Computed values

crystal & symmetry & system & theory & remark & result \\
\hline
C2/m β-Ga$_{2}$O$_{3}$ with 1.67% Sn substitution on the Ga sublattice (6.3×10²⁰ dopants/cm³) & - & periodic array of neutral dopants, site beside 6 O, at the undoped r2SCAN lattice, site symmetry m, no spin-orbit coupling & TASK on r2SCAN geometries & not checked against measurements & relative band velocity at E$_{F}$ (doped/undoped, with the dopant-array band-folding correction) 0.99; unfolded spectral weight at the Fermi level 95 %; site-projected band weight on Sn (Fermi surface) 4.3 %; pre-doping band weight on the replaced atom at E$_{F}$ 0.9 % \\
clean Si(001)-2×1 & - & band of the Ge-B stretch of BH2 bonded to two Ge (mixed with the skeletal bend at Ge bonded to B, Ge and two Si; the lower in wavenumber of 2 such; one mode per cell) at the reacting site after the step BH3(g) → BH2* + H* (at the two atoms of one dimer (bare Ge and bare Ge)), 2.4 nm² cell & DFT-PBEsol & the product may have lower forms & wave number (harmonic) 367 cm^-1 \\
monoclinic hafnium oxide & - & Li dopant on a Hf site, charge -3 & DFT-r2SCAN & such values missed their lab check & O 1s initial-state CLS (binding-energy scale, perfect-crystal reference) of one atom at a distance of 2.6 Å from the defect centre -1.21 eV; O 1s initial-state CLS (binding-energy scale, perfect-crystal reference) of one atom at a distance of 3.6 Å from the defect centre -0.57 eV; O 1s initial-state CLS (binding-energy scale, perfect-crystal reference) of one atom at a distance of 3.7 Å from the defect centre -0.51 eV \\
a-InZnO (In:Zn = 1:5) & - & hydroxyl's O at interstitial H (charge +1) & LAK ΔSCF on r2SCAN geometries & a learned potential made the glass; without the cell's charged background, about 0.2 eV higher per unit of positive charge; most sites include a lasting rearrangement of the glass & O 1s core-level shift (CLS) averaged over 8 sites and referenced to the mean O binding energy in the defect-free film 1.92 eV; lowest of 8 site-resolved oxygen 1s binding-energy shifts, with the oxygen mean in the defect-free film taken as zero 1.44 eV; shift in O 1s core-electron binding energy (ΔCEBE) from the O average of the film without defects, maximum of 8 sites 2.64 eV \\
bond-scission step CH$_{3}$C(O)$_{2}$CHC(CH$_{3}$)O(a) → acac(a) + O(a) on the Ni(111) slab & - & acac: acetylacetonate & harmonic transition-state theory on RPBE//rev-vdW-DF2 & - & lg(k$_{fwd}$/s⁻¹) at 200 °C 12.0; lg(k$_{fwd}$/s⁻¹) at 300 °C 12.2; lg(k$_{fwd}$/s⁻¹) at 400 °C 12.4; log10 of the reverse rate constant in s⁻¹ at 300 °C, per site at unit coverages 3.5 \\
β-Si3N4 & P63/m & Ge on Si's site next to interstitial O, charge -1, spin 1/2, about C1 symmetry, nucleus: O with 1 Si at 1.76 Å, part of the defect and with the most spin & DFT-HSE06 & this charge is never the stable one & isotropic hyperfine parameter a for ¹⁷O -42.9 MHz; ¹⁷O dipolar hyperfine coupling T (A∥ = a$_{iso}$ + 2T) -119 MHz; eQV_zz/h at the ¹⁷O nucleus -12.0 MHz; asymmetry parameter η 0.47; N↑ − N↓ in the atom's Voronoi cell 0.752 electrons; s-projected spin magnetization within the atom's PAW sphere 0.011 electrons \\
TiN (100), bare & - & reaction phenol → C6H5O* + H* (by C-H scission, on the surface's metal atoms), 1.16 nm² cell & r2SCAN+rVV10 & - & d$_{TS}$(C–H) of the bond cleaved in the reaction 1.62 Å; lower bound for the imaginary normal-mode frequency of the first-order saddle point 824 cm^-1 \\
amorphous Al$_{2}$O$_{3}$ with 7.2 OH/nm² & - & WF6 adsorbed on a full inhibitor layer of bis(dimethylamino)dimethylsilane (bound by SiMe2(NMe2)2 + H* → SiC4H12N* + C2H7N; 1.8 per nm²), less one molecule per cell,, 1.11 nm² cell & optB88-vdW//r2SCAN+rVV10 & not checked against measurements; includes a rearrangement of the surface; one patch of a glass that a learned potential made; the slab has a lower form & non-dissociative adsorption energy (negative if bound) -0.92 eV \\
SiMe3(NMe2) adsorbed on bare hexagonal La2O3(0001) & - & coverage 0.83 per nm², intact & r2SCAN+rVV10 & - & shortest bond from adsorbate N to surface La 2.90 Å; largest adsorption-induced change in Si-N bond length 0.045 Å; largest adsorption-induced change in C-N bond length 0.023 Å; largest adsorption-induced change in Si-C bond length -0.012 Å \\
bare C54-TiSi$_{2}$(001) slab & - & reaction Mo(MeCp)(CO)2(NO) → Mo(MeCp)(CO)2* + NO* (Mo(MeCp)(CO)2(NO) = dicarbonyl(methylcyclopentadienyl)(nitrosyl)molybdenum), 1.57 nm² cell & RPBE//r2SCAN+rVV10 & r2SCAN+rVV10 missed its lab check on barriers; from a constrained structure, not a true saddle; the slab has a lower form & transition-state energy relative to the separated reactants -1.57 eV \\
monoclinic Hf$_{0.5}$Zr$_{0.5}$O$_{2}$ of space group P21/c doped with Y (12.5% of cation sites) and Ce (6.25% of cation sites), compensated by vacancies on 3.12% of O sites & - & stress-free, one quasi-random Hf13Zr13Y4Ce2O62 cell & DFT-r2SCAN & not checked against measurements; the monoclinic phase is strongly distorted & mean high-frequency relative permittivity 4.65 \\
reaction Mo(CH2CHCH2)Cp(CO)2* → Mo(cyclo[CCHCHCHCH])(CH2CHCH2)(CO)2* + H* on Mo(321) & - & - & harmonic transition-state theory on optB88-vdW//rev-vdW-DF2 & the same calculation in rev-vdW-DF2 missed its lab check on barriers; a lower path, on which other bonds change too, may exist; the barrier may be far too high, as the path may not begin at the reactant's lowest pose & lg(k$_{fwd}$/s⁻¹) at 200 °C -6.0; lg(k$_{fwd}$/s⁻¹) at 300 °C -2.5; lg(k$_{fwd}$/s⁻¹) at 400 °C 0.0; log10 of the reverse rate constant in s⁻¹ at 300 °C, per site at unit coverages -11.6; reactive sticking coefficient at 300 °C (log10) 0.0 \\
gas-phase reaction WCl2 → WCl + Cl & - & - & PBE0-D3(BJ) & a ground state's spin is unsure & reactant W-Cl distance to the leaving group 2.257 Å; total WMBO to the leaving ligand 0.96; reciprocal of the compliance constant of the bond that breaks 264 N/m; sum of Bader atomic charges over the leaving ligand in the reactant -0.58 e; electronic dissociation energy to unrelaxed fragments 436 kJ mol⁻¹ \\
amorphous In-Ga-Zn oxide (In:Ga:Zn = 1:3:2) & - & In atom (bonded to 5 O and 1 H; to 6 O without the defect; 2.03 Å from the defect) at an O vacancy holding two H (charge 0; as two H on metals; the missing O was bonded to 1 In, 1 Ga and 2 Zn; nearest metals Zn at 1.7 Å, Ga at 1.9 Å, Zn at 2.3 Å, In at 2.4 Å and Zn at 3.5 Å) & DFT-r2SCAN & not checked against measurements; a learned potential made the glass; with the core hole its sign may differ & initial-state ΔBE(In 1s) vs. the In mean in the defect-free film 0.13 eV; initial-state In 1s core-level binding energy shift relative to the same atom in the defect-free structure -0.01 eV \\
elementary step MoOI* → MoI* + O* on Si-terminated MoSi$_{2}$(10$\bar{1}$1) (hexagonal phase) & - & - & RPBE//rev-vdW-DF2 & - & activation energy from the adsorbed reactant 0.22 eV \\
wurtzite Al0.83Sc0.17N with La on 12.5% of the cation sites & - & stress-free, one quasi-random Al34Sc8La6N48 cell, single domain & DFT (LDA) & not checked against measurements & elastic stiffness constant C$_{11}$ 247 GPa; elastic stiffness constant C$_{12}$ 140 GPa; elastic stiffness constant C$_{13}$ 120 GPa; elastic stiffness constant C$_{33}$ 224 GPa; elastic stiffness constant C$_{44}$ 74 GPa \\
gas-phase dissociative ionization e⁻ + Si(NMe2)3(OiPr) → Si(NMe2)3 + OiPr⁺ (rearranged) + 2 e⁻ & - & - & ωB97M-V//ωB97X-D3(BJ) & not checked against measurements & 0 K thermochemical limit for the reaction 10.91 eV \\
bare (0001) face of ruthenium & - & HfCl4 adsorbed on a full inhibitor layer of benzotriazole (bound by benzotriazole → C6H5N3*; 1.9 per nm²), 1.57 nm² cell & transition-state theory on rev-vdW-DF2//r2SCAN+rVV10 & not checked against measurements; with estimated vibrations & Arrhenius activation energy of molecular desorption at 250 °C 2.16 eV; log10 of the rate coefficient for molecular desorption in s⁻¹ at 150 °C -8.1; log10 of the rate coefficient for molecular desorption in s⁻¹ at 250 °C -3.2; log10 of the rate coefficient for molecular desorption in s⁻¹ at 350 °C 0.1 \\
a 5-atom Ru cluster on monolayer WS2 & - & lowest form found, unreacted with the surface & rev-vdW-DF2 & the same calculation in r2SCAN+rVV10 missed its lab check; rests on an intact structure that is metastable against reacting with the surface & dissociation energy into adsorbed 3-atom and 2-atom clusters 3.21 eV \\
cubic hafnium nitride & Fm$\bar{3}$m & Mo impurity, rich limits set by the pure elements or spontaneous vacancies, ignoring other compounds & DFT-r2SCAN & this method missed its lab check & equilibrium activation energy Q for diffusion via Hf vacancies in the Hf-rich limit, measured from its lowest-energy site 4.85 eV; activation energy for Hf-vacancy-mediated diffusion at equilibrium under N-rich conditions, referenced to the most stable site 3.97 eV \\
sigma-5 (310)[001] symmetric tilt grain boundary in fcc Cu with Zn impurity & - & one solute atom per 0.81 nm² & RPBE & the same calculation in r2SCAN missed its lab check & segregation energy at the most stable site, relative to a substitutional site in bulk Cu (negative = favorable segregation) -0.17 eV \\
polar Pca2₁ phase of ZrO$_{2}$ with 6.25 cat.% La and F on 3.12% of anion sites & - & stress-free, one quasi-random Zr30La2O62F2 cell & DFT-PBEsol & not checked against measurements & mean high-frequency relative permittivity 5.40 \\
non-crystalline Ga$_{2}$O$_{3}$ & - & O atom (bonded to 3 Ga at 1.85 to 1.93 Å), defect-free, quenched sample 4 & r2SCAN with semicore states & such values missed their lab check; a learned potential made the glass & oxygen-17 quadrupolar coupling C_Q 4.42 MHz \\
Cr + Os system (two neutral atoms in free space) & - & lowest electronic state found, relative to the separate atoms & scalar-relativistic PBE0 & not checked against measurements & interaction energy ΔE$_{int}$ at 0.3 Å 10078.9 eV; interaction energy ΔE$_{int}$ at 0.35 Å 6708.4 eV; interaction energy ΔE$_{int}$ at 0.4 Å 4558.6 eV; interaction energy ΔE$_{int}$ at 0.45 Å 3181.7 eV; interaction energy ΔE$_{int}$ at 0.5 Å 2282.9 eV; interaction energy ΔE$_{int}$ at 0.6 Å 1242.0 eV \\
4H-silicon carbide & - & interstitial Ru ($\mathrm{Ru_{i}}$) diffusion, path: the lowest for long-range travel within one plane, charge 0 & DFT-r2SCAN & not checked against measurements & activation energy for migration 1.61 eV \\
O-site vacancy in amorphous quaternary In–Ga–Zn–O, In:Ga:Zn = 1:4:1 & - & 174-atom sample no. 2 & HISS + transition-state theory with r2SCAN prefactors & a learned potential made the glass; not checked against measurements & log D (base 10, D in cm²/s) for the +2 charge state at 100 °C -21.6; log D (base 10, D in cm²/s) for the +2 charge state at 200 °C -17.4; log D (base 10, D in cm²/s) for the +2 charge state at 300 °C -14.6; log D (base 10, D in cm²/s) for the +2 charge state at 400 °C -12.6 \\
bare (110) facet of RuAl & - & etch step CHF3(g) → CHF2 (on 2 Ru) + F (on 1 Al and 1 Ru) (CHF3 breaking its C-F bond), 1.00 nm² cell & RPBE//r2SCAN+rVV10 & not checked against measurements; a lower path may exist; its electronic state is in doubt; r2SCAN+rVV10's magnetism here may be an artefact & activation energy from the adsorbed state 1.45 eV; transition-state energy relative to the separated reactants 1.56 eV; reverse reaction barrier 1.71 eV; overall activation barrier (maximum energy increase from any state to a subsequent one) 1.56 eV \\
self-supporting (101)-cut sheet of tetragonal anatase (I41/amd) TiO$_{2}$ made up of 4 layers of cations & - & 2×1 cell, with 2 HF taken up on each face per 39 Å² cell & one-shot HSE06 on r2SCAN+rVV10 orbitals and geometries & not checked against measurements; sensitive to the arrangement of H; one-shot gaps come out too wide in this compound; the k-mesh can miss a band edge & electron affinity referenced to the mean vacuum level of the two surfaces 4.23 eV; calculated bandgap (counting any surface states) 4.4 eV \\
wurtzite-structure AlN containing 8.33 at.% zinc and 8.33 at.% titanium relative to total cations & - & (0001) film at +3% biaxial strain, one quasi-random Al40Zn4Ti4N48 cell & r2SCAN+rVV10 & - & mass per unit volume 3.462 g/cm3; effective polar phonon wavenumber perpendicular to c 597 cm^-1; effective polar phonon frequency along c 507 cm^-1 \\
monovacancy on the (111) surface of bcc tungsten & - & ideal cut & DFT-r2SCAN & this method missed its lab check on pure metals' adatoms; this ideal face wouldn't be stable in equilibrium & hopping barrier 2.13 eV; activation energy of diffusion, formation plus migration 2.89 eV \\
the reaction CHCHCHC(CH)CHC* → CCHCHC(CH)CHC* + H* on Rh(111) & - & - & RPBE//rev-vdW-DF2 & - & activation energy from the adsorbed reactant 0.49 eV \\
gallium phosphide & - & Si dopant on a P site, charge -1, no free-carrier scattering, 1e20 defects/cm³ & PBEsol (partly with r2SCAN force constants) + T-matrix and Boltzmann transport & the same calculation in r2SCAN missed its lab check on dopants that give free carriers; the defect's scattering is probably a little low & average phonon-defect scattering rate at 0.5 THz 0.0014 ns⁻¹; average phonon-defect scattering rate at 1 THz 0.026 ns⁻¹; average phonon-defect scattering rate at 1.5 THz 0.19 ns⁻¹; average phonon-defect scattering rate at 2 THz 1.6 ns⁻¹; average phonon-defect scattering rate at 3 THz 23 ns⁻¹ \\